Computed values

[PBE+D3(BJ)] copper(II) oxide [P4₂/mmc, No. 131], external pressure of 6 GPa: DOS within ~0.2 eV of E_F = 0.553 states/eV per atom, average v_F = 3.005 10⁵ m/s
[PBE] GaFe₃Mn₃Ge [P4mm, No. 99]: calculated band gap = 0.00 eV
[GLLB-SC] brannerite-type ZnV2O6 [C2/m] (remark: doubtful): m_e* = 2.03 m_0
[revTPSS] ScSbSeTe2, sheet, +1.2% biaxial strain in its plane (remark: doubtful): E_vac − E_VBM = 5.83 eV
[r²SCAN] LuAgSn [P-62m], on the lattice of ScAgSn: nearest-neighbor distance averaged over all atoms = 2.847 Å, ⟨d_NN⟩ (Lu site, 15-fold coordination) = 3.334 Å
[PBEsol] SrYIr4C4 [F222], at 2 GPa: DOS within ~0.2 eV of E_F = 0.427 states/eV per atom
[PBEsol] Zn₂MgSe₃ [P3m1, No. 156]: calculated band gap = 1.43 eV
[r²SCAN] Pt₂Co₅SiGe₃ [P6̄m2, No. 187], external pressure of 6 GPa (remark: doubtful): volume per atom = 13.4 Å³ per atom
[PBE+D3(BJ)] Zn₂SbBr [P3m1, No. 156], +2% [11̄00] uniaxial strain: volume per atom = 28.9 Å³ per atom
[r²SCAN] ZnHfO3 [Cm]: m_e* = 0.40 m_0
[PBE] L12 Zn₃Mn, ferromagnetic: calculated band gap = 0.00 eV
[HSE03] Sr2GeTiO6 [P-3m1], on the lattice of Sr2GeMnO6: calculated smallest valence-to-conduction band gap at the same k-point = 3.997 eV